Computed values

[r2SCAN+rVV10] isolated Ge adatom on Ag(100): adatom–Ag bond length (shortest) at the lowest-barrier diffusion transition state = 2.45 Å, adatom height at the transition state of the easiest hop, relative to the clean surface's outermost atom = 1.80 Å, Bader partial charge at the lowest-barrier hop's transition state = 0.19 e, abs(m_s) of the adatom from Hirshfeld partitioning, saddle point of the lowest-barrier hop = 0.00 μ_B